* MgBeTe2 (102) surface (I-42d): the study of adsorption in HSE06 (starting from r²SCAN+rVV10's structures) HSE06 adsorption energy of CO -0.64 eV
* Zn3BeTe4 (102) surface (I-42m), slab: large: the study of adsorption in HSE06 (starting from r²SCAN+rVV10's structures) HSE06 adsorption energy of CO -0.67 eV